Computed values

## WSi2, step running along the [1-11] direction on the (110) facet, C11b structure, unreconstructed, one layer high, from the vicinal (3 2 -1) surface with terraces 9.8 Å wide, lowest-energy edge termination in PBEsol at midway chemical potentials, whose least coordinated atom is Si with 5 neighbours, stoichiometric
DFT (PBEsol) results
remark: such dipoles came out smaller than the few measured ones
step-edge dipole p_step per unit cell along the step (positive if the work function drops): -0.171 D